1. trigonal LaPdSbH [P3m1, no. 156]: DFT-r2SCAN ρλ along the worst axis 38.8 ×10⁻¹⁶ Ω m²
2. orthorhombic La₄Ni₃Ru [Pmm2, no. 25]: DFT-r2SCAN ρλ along the worst axis 35.2 ×10⁻¹⁶ Ω m²
3. tetragonal CuNi₃Se₄ [P4̄m2, no. 115]: DFT-r2SCAN ρλ along the worst axis 28.7 ×10⁻¹⁶ Ω m²
4. monoclinic Y₃Ni₂Cu₄ [C2/m, no. 12]: DFT-r2SCAN ρλ along the worst axis 16.4 ×10⁻¹⁶ Ω m²
5. hexagonal Ir₉In₅B₄ [P6̄2m, no. 189]: DFT-r2SCAN ρλ along the worst axis 20.4 ×10⁻¹⁶ Ω m²
6. monoclinic Ni₂CuAl₂ [C2/c, no. 15]: DFT-r2SCAN ρλ along the worst axis 16.8 ×10⁻¹⁶ Ω m²
7. rhombohedral AgSb₆Te₁₀ [R3̄m, no. 166]: r²SCAN+rVV10 ρλ along the worst axis 209 ×10⁻¹⁶ Ω m²
8. tetragonal IrCu₄Zn₅ [P4/mmm, no. 123]: DFT-r2SCAN ρλ along the worst axis 18.3 ×10⁻¹⁶ Ω m²
9. TbNi4P2 [P42/mnm]: DFT-r2SCAN ρλ along the worst axis 19.2 ×10⁻¹⁶ Ω m²
10. tetragonal TiNbMoAl [P4mm, no. 99]: DFT-r2SCAN ρλ along the worst axis 26.8 ×10⁻¹⁶ Ω m²
11. orthorhombic ScNi₆Zn₆ [Immm, no. 71]: DFT-r2SCAN ρλ along the worst axis 22.5 ×10⁻¹⁶ Ω m²
12. hexagonal Y₃IrGa₃Si₂ [P6̄2m, no. 189]: DFT-r2SCAN ρλ along the worst axis 39.1 ×10⁻¹⁶ Ω m²
13. TiMo15 [Cmmm]: DFT-r2SCAN ρλ along the worst axis 8.42 ×10⁻¹⁶ Ω m²
14. hexagonal ScNi₂Ge [P6₃/mmc, no. 194]: DFT-r2SCAN ρλ along the worst axis 22.9 ×10⁻¹⁶ Ω m²
15. monoclinic In₄Bi₅ [C2/m, no. 12]: r²SCAN+rVV10 ρλ along the worst axis 13.5 ×10⁻¹⁶ Ω m²
16. orthorhombic Mg₅InGa₆ [Immm, no. 71]: DFT-r2SCAN ρλ along the worst axis 10.6 ×10⁻¹⁶ Ω m²